First-principles data

## a-Ga-Zn-O (cation ratio Ga:Zn = 2:1), O atom (bonded to 3 Ga at 1.88 to 1.92 Å), defect-free, melt-quenched sample 6
HSE06 on r2SCAN geometries results
remark: such values missed their lab check; a learned potential made the glass
¹⁷O quadrupole coupling constant (C_Q): 6.33 MHz

## MgZnO2 (Pmc2₁) with Mo replacing 3.12% of the Zn atoms, a dopant density of 6.6×10²⁰ cm⁻³, ordered alloy, periodic array of neutral dopants, at the undoped r2SCAN lattice, site symmetry 1, no spin-orbit coupling
TASK on r2SCAN geometries results
remark: not checked against measurements; another form is close in energy, and other methods may prefer it; its carriers are neither clearly free nor bound
average minority-spin Mo d-level energy in the conduction band above the valence-band edge: 6.52 eV
minority-spin Mo d conduction-band level bottom above the VBM: 6.06 eV
upper edge of the minority-spin Mo d resonance in the conduction band relative to the VBM: 7.53 eV
occupancy f of the Mo-d level in the CB (minority spin): 0.0 %
Mo weight of the minority-spin Mo d level in the CB: 58 %

## clean Si(100)-p(2×2) buckled-dimer surface after addition of 0.8 HBr per nm², recoil ejection of H from the surface, H bonded to 1 surface Si atom and 0.63 Å lower than the highest atom, initial velocity along the outward normal, 1.18 nm² supercell, T = 0 K
HSE06 on r2SCAN geometries results
remark: the same calculation in r2SCAN missed its lab check on differences between elements' cohesive energies
energy cost of removing a neutral hydrogen atom with all atomic positions fixed: 3.48 eV

## α-cristobalite SiO2(101) with 4.9 single silanols per nm², band of the antisymmetric C-H stretch of CH2 bonded to C and Ru (2 modes per cell) at the reacting site after the step O-H* + Ru(EtCp)(dmpd) → O-Ru(dmpd)* + EtCpH (dmpd = 2,4-dimethylpentadienyl), 1.6 nm² cell
r2SCAN+rVV10 results
remark: such values missed their lab check in r2SCAN+rVV10; the product may have lower forms
harmonic vibrational frequency of the band's lowest mode: 3145 1/cm
ν̃_harm of the band's highest-wavenumber component: 3159 1/cm

## O in-diffusion saddle point at the (10-10)-oriented Ru surface, weakest-bound atom of a 10.1 atoms/nm² O adlayer (7 per supercell), between its preferred adsorption site and its preferred subsurface site in the top 2.15 Å, others still adsorbed
rev-vdW-DF2 results
remark: the saddle leads to a state with another adatom moved
maximal host-lattice displacement u_max produced jointly by all O atoms in the cell: 1.14 angstrom
energy cost of the host-lattice distortion caused by all O atoms in the cell together: 3.61 eV

## interstitial C near the interface of Al2O3 on 4H-SiC(0001), 0.6 Å into the amorphous Al2O3 from interface 2, the C face, (000-1), of 4H-SiC against Al2O3, bonded to 1 C + 1 O at charge +2, bonded to 1 Al + 1 C + 1 O at charge -4, Fermi level at the VBM of 4H-SiC, against graphite
HISS results
remark: one site in one model; includes a wider rearrangement of the stack; not checked against measurements
defect formation energy in charge state 0: -0.14 eV
defect formation energy in charge state -1: 3.11 eV

## 1L WS2 covered by amorphous HfO2, O atom (bonded to 1 H at 0.96 Å and 3 Hf at 2.22 to 2.33 Å; bonded to the added H; 6.0 Å into the amorphous HfO2 from the interface) at interstitial H (charge +1; 5.8 Å into the amorphous HfO2 from the interface) in a stack
HSE06 on HSE06+D3(BJ) geometries results
remark: one small model of the interface
ground-state IAO charge of O: -0.74 e

## tetragonal (P42/nmc) ZrO2 co-doped with 6.25 at.% Ba and 12.5 at.% Ta (cation basis), no applied stress, one SQS realization with cell contents Zr26Ta4Ba2O64
r²SCAN results
remark: the same calculation in r2SCAN+rVV10 missed its lab check; the tetragonal cell is distorted, and is tetragonal only on average
average low-frequency dielectric constant at constant strain: 32.5
smallest principal component of the clamped static dielectric tensor: 30.3
intermediate principal component of the static permittivity tensor (clamped): 32.4
largest principal static εr at constant strain: 34.9

## Al4Sb3As (space group P-43m), calcium-for-aluminum substitution (Ca_Al), atomically ordered alloy
DD-RSH-CAM results
nearest-neighbor Ca-As distance (charge state 0): 2.77 angstrom
magnitude of the Ca displacement from its lattice site for defect charge 0: 0.57 angstrom

## clean Si(001)-(2×1) capped with a single atomic layer of As, reaction Ga (adatom) + As (top layer) → Ga (top layer) + As (adatom) (an adatom's exchange into the top layer), periodic surface cell, 2.36 nm²
r2SCAN+rVV10 results
remark: not checked against measurements
reaction energy (ΔE_rxn): 0.35 eV

## A-type La2O3, defect pair of a nitrogen-for-oxygen substitution and a silicon-for-lanthanum substitution (N_O–Si_La), charge -1, spin 1/2, on the O site with 4 La at a mean 2.39 Å, about C1 symmetry, nucleus: La with 7 O at 2.40 to 2.91 Å, 3.81 Å from the atom with the most spin
HSE results
remark: this charge is never the stable one; the cell is far too small for this state; the isotropic part lacks core polarization
isotropic part of the ¹³⁹La hyperfine tensor: 32.8 MHz
¹³⁹La dipolar hyperfine term A_dip (A∥ = A_iso + 2A_dip): 10.4 MHz

## Ru2Al3 (space group I4/mmm), zirconium-for-aluminum substitution (Zr_Al), energetically preferred site among the inequivalent ones
r²SCAN results
remark: not checked against measurements
defect formation energy of dissolved Zr, chemical potentials fixed by bulk Zr and bulk Al: -0.05 eV

## protonolysis reaction W(OH)Br4(g) + H2O(g) → W(OH)2Br3(g) + HBr(g)
ωB97M-V//ωB97X-D3(BJ) results
remark: this method missed its lab check on activation energies; strong spin-orbit coupling is left out
298 K activation enthalpy for the doublet channel measured from the separated-reactant asymptote: -0.2 kJ/mol

## aqueous cleavage of the Ge-O bond of GeH(GeH3)2-OH (a cluster model of germanium) by acid hydrolysis with H3O⁺, explicit solvation by 3 further H2O, 1 mol dm⁻³ etchant, by an associative mechanism
PBE0-D3(BJ)/SMD//B3LYP-D4 results
remark: this method missed its lab check; no saddle was found, so a constrained structure stands in for it
relative Gibbs energy of TS1 (Ge-O formation, 25 °C, separated reactants taken as zero): 23.0 kJ/mol
ΔG of TS2 vs. separated reactants (Ge–O cleavage, 25 °C): 26.2 kJ/mol

## HCl(ads) → Cl(ads) + H(ads) on PtSi(011) (Si termination, axes b < a < c) with 7.6 Pt nm⁻² preadsorbed, cell cross-section 1.58 nm^2
harmonic transition-state theory on r2SCAN+rVV10//rev-vdW-DF2 results
remark: the same calculation in rev-vdW-DF2 missed its lab check on clean surfaces' barriers; an adsorbed state may be short-lived; the layer has a lower arrangement that the search missed; the saddle has no imaginary mode on a rigid slab
log10(k1/s⁻¹), forward step, T = 200 °C: 11.2
log10(k1/s⁻¹), forward step, T = 300 °C: 11.4
log10(k1/s⁻¹), forward step, T = 400 °C: 11.5

## o-HfO2 (space group Pca21), defect pair of a silicon-for-hafnium substitution and a zirconium-for-hafnium substitution (Si_Hf–Zr_Hf), charge -1, C1 symmetry, local vibrational mode: the only one, mainly a stretch of O-Si
r²SCAN results
remark: its lab check passed, but had no case like this; may lie within the host's longitudinal optical band
Δω_harm (²⁸Si→³⁰Si at defect Si): -5.2 1/cm
¹⁶O → ¹⁸O isotope shift of the harmonic frequency for an O atom 1.68 Å from the defect Si atom: -27.4 1/cm

## polar orthorhombic (Pca21) Hf0.5Zr0.5O2 with Al on 3.12% of the cation sites, Sc on 3.12% of the cation sites and compensating vacancies on 1.56% of the O sites, stress-free, one quasi-random Hf15Zr15AlScO63 cell, lowest unconstrained path found for polarization reversal in 32 formula units
r2SCAN+rVV10 results
remark: not checked against measurements
switching barrier Eb: 33.8 meV per formula unit

## (0001) face of beta-Si3N4 carrying 6.0 NH2 sites and 6.0 NH sites per nm², band of the symmetric N-H stretch of weakly hydrogen-bonded NH2 bonded to Si (one mode per cell) at the reacting site after the step N-H* + N-HfCl3* → (N)2HfCl2* + HCl (earlier: HfCl4 binds at N-H and loses Cl as HCl), supercell cross-section 1.5 nm²
rev-vdW-DF2 results
remark: not checked against measurements; the product may have lower forms
infrared intensity per cell for polarization perpendicular to the surface: 1.5 km/mol

## clean Cu2O(111) surface, C atom (in C3H7Cl2Si; bonded to 3 H and C) of reacted Si(nPr)Cl3 (split into C3H7Cl2Si (on Cu and O) and Cl (on Cu)), coverage = 0.81/nm2
PBEsol ΔSCF on r2SCAN+rVV10 geometries results
remark: its lab check passed, but had no case like this; another termination may be more stable; the surface is metastable, as it has a lower form; includes a rearrangement of the slab; other products may be lower
C 1s binding energy (referenced to the vacuum level of the adsorbate-free surface, calibrated to one measured line): 289.63 eV

## 4H-SiC, defect pair of an arsenic-for-silicon substitution and a magnesium-for-silicon substitution (As_Si–Mg_Si), 4H polytype, charge -1, on the Si site with 4 C at 1.88 to 1.89 Å, atom: Mg with 4 C at 2.07 to 2.09 Å, part of the defect
r²SCAN results
net Bader charge on Mg in the ground state: 1.56 e

## HfF4(100), ligand transfer F* + HBr → Br* + HF, which hands Br to a top Hf atom (originally bonded to 6 F), 1.52 nm^2 surface supercell
RPBE//r2SCAN+rVV10 results
remark: not checked against measurements
energy of the most stable bound state found, relative to the separated reactants: 0.21 eV
reaction energy from the most stable bound state found to the separated products: 0.19 eV

## amorphous In-Ga oxide (In:Ga = 1:2), O atom (bonded to 1 In and 2 Ga; 2.58 Å from the defect) at interstitial H (charge -1; as H on metal; nearest metals In at 1.8 Å, In at 2.0 Å, Ga at 2.7 Å, Ga at 2.9 Å and Ga at 3.0 Å)
r²SCAN results
remark: such values missed their lab check; a learned potential made the glass; usually not the lowest form at this charge
¹⁷O quadrupole coupling constant (C_Q): -4.95 MHz
quadrupolar asymmetry: 0.87

## fragmentation of adsorbed SiHCl3 into adsorbed SiCl3 and one hydrogen adatom on the Si-terminated (111) face of C54 TiSi2 precovered with chlorine at an areal density of 10.3 atoms/nm², cell cross-section 1.36 nm^2
rev-vdW-DF2 results
remark: the layer has a lower arrangement that the search missed; the barrier may be too high, as the path starts above the reactants' lowest state; the surface itself rearranges; counts from the reactant's rearranged layer; the top may be too high, as its layer is in a higher form than the reactant's; may include a further rebuilding of the surface; a lower path, on which other bonds change too, may exist
d(Si–H) at the transition state for the bond being cleaved: 2.26 angstrom
TS imaginary mode frequency with a frozen slab (absolute value): 844 1/cm
total net Bader charge of the adsorbed species in the TS geometry: -0.61 e
ZPE(TS) − ZPE(reactant state): -0.10 eV

## HfZrO4 (space group Pc), Cr on Hf's site, polar orthorhombic phase, Hf and Zr in alternate (001) planes, charge -2, spin 2, about C1 symmetry, nucleus: O with 1 Hf at 2.01 Å, 1 Cr at 2.09 Å and 1 Zr at 2.11 Å, 2.09 Å from the atom with the most spin
DD-PBE0 on HSE06 geometries results
¹⁷O A_iso: 1.53 MHz
anisotropic ¹⁷O hyperfine coupling constant b (A∥ = a + 2b): 0.39 MHz
electric quadrupole interaction constant eQV_zz/h of O-17: 1.70 MHz
Voronoi spin population of the atom: 0.024 electrons